Computed values

[ωB97M-V/SMD//B3LYP-D4 with no outer waters] the aqueous equilibrium [Co(H2O)6]²⁺ + C2H2N3⁻ ⇌ [Co(C2H2N3)(H2O)5]⁺ + H2O, ligand, in any protonation state: 1,2,4-triazole (remark: this method missed its lab check; the method's mean absolute error on like measurements is 8.1 log units): lg K for complex formation at 25 °C = 9.3, standard Gibbs free energy change for the reaction at 25 °C = -52.8 kJ mol⁻¹